Simulation summary

Tl2HgSiSe4 (I-42m, #121), pressure: 2 GPa | DFT-PBEsol | theoretical bandgap: 0.45 eV
Mg3BeP2N6 (P1, #1) | GLLB-SC | theoretical bandgap: 6.73 eV
Zr2GaSb3 (zirconium gallium antimonide) (P-4m2, #115) | DFT-r2SCAN | lattice constant a: 3.933 Å | unit cell dimension c: 8.769 Å | D_calc: 7.558 g cm⁻³ | nearest-neighbor distance averaged over all atoms: 2.916 Å
Ir-Pt-Ni compound Ir2PtNi (I-4m2, #119), (001) biaxial strain, ε∥ = +1.5%, ε⊥ = 0 | rMS-RPBEl | D(E) averaged from about 0.2 eV below to about 0.2 eV above EF: 1.189 states/eV per atom | average Fermi velocity: 3.321 10⁵ m/s | ΔE vs. the undeformed cell: 13.20 meV atom⁻¹ | half-trace of the in-plane stress tensor (compression negative): 10.00 GPa
Cs2MnCl5Br (I4mm, #107) | DFT-r2SCAN | magnetic moment: 0.33 μB/atom
CaPbHf2O6 (calcium lead hafnium oxide) (Imm2, #44), +3% isotropic strain within the (100) plane | DFT-r2SCAN | largest Pb–ligand distance in the first coordination shell: 2.633 Å | out-of-plane strain ε⊥ for the (100) orientation: -2.104 %
La2RuAgC (lanthanum ruthenium silver carbide) (P4/mmm, #123) | DFT-r2SCAN | average volume per atom: 22.4 Å³/atom
Li-Tb-Bi compound Li3TbBi2 (P-3m1, #164) | DFT-PBEsol | D(E) averaged from about 0.2 eV below to about 0.2 eV above EF: 1.280 states/eV per atom | spin polarisation near the Fermi level: -93.78 % | maximum local spin moment: 5.796 Bohr magnetons
Lu2Sc3AgSe8 (R3m) | DFT-HSE06 | theoretical direct band gap: 2.285 eV
BeAl2Te3Se (P1), +1.5% uniaxial strain along [100] | DFT-r2SCAN | ΔE vs. the undeformed cell: 0.856 meV atom⁻¹ | uniaxial stress (tension positive): 0.674 GPa
STO (SrTiO3) (Pnma, #62), in the unit cell of CaTiO3 | DFT-PBEsol (remark: doubtful: two programs disagree under PBEsol) | εs: 124.7 [expt.: unstrained SrTiO3 (Pm-3m): static permittivity = 300 (microwave)]
InGaSe2 (indium gallium selenide) (Cm, #8) | DFT (LDA) | formation energy: -0.46 eV/atom
Ba2HFBr2 (P-4m2, #115) | DD-r2SCANH | theoretical direct band gap: 6.202 eV
TaTiN2 (tantalum titanium nitride) (P31m, #157) | LDA (VWN) | D(E) averaged from about 0.4 eV below to about 0.4 eV above EF: 0.422 states/eV per atom
Ti4Ru4C3N (I4mm, #107) | BEEF-vdW | D(E) averaged from about 0.4 eV below to about 0.4 eV above EF: 0.576 states/eV per atom
CrB-type YGe (Cmcm), +1.2% shear strain between [010] and [100] | DFT-PBEsol | minimum optical phonon frequency ω_min at the Γ point (imaginary modes negative): 108.5 1/cm
TiSi2O6 (P-31m, #162) | DFT-HSE06 | formation energy: -2.86 eV/atom
CsGaF4 (cesium gallium fluoride) (P4/mmm, #123) | DFT-r2SCAN | theoretical direct band gap: 6.673 eV
wurtzite magnesium telluride (P63mc, #186) | HLE16 | theoretical bandgap: 3.41 eV [expt.: band gap = 3.49 eV (β, wurtzite, direct)]
wurtzite beryllium telluride, +1.2% isotropic strain within the (0001) plane | DFT-r2SCAN | average volume per atom: 23.2 Å³/atom
LaH2Br (R-3m, #166) | rev-vdW-DF2 | average volume per atom: 18.5 Å³/atom
Hg2SiSeS3 (P1, #1) | PBEsol+D3(BJ) | theoretical bandgap: 1.03 eV
Cd2SnZn2Te5 (cadmium tin zinc telluride) (Imm2, #44) | DFT (LDA) | theoretical bandgap: 0.81 eV
VRh3 (Pm-3m), +0.75% uniaxial strain along [111] | rev-vdW-DF2 | D(E) averaged from about 0.2 eV below to about 0.2 eV above EF: 0.615 states/eV per atom | average Fermi velocity: 4.778 10⁵ m/s | ΔE vs. the undeformed cell: 1.136 meV atom⁻¹ | uniaxial stress (tension positive): 3.597 GPa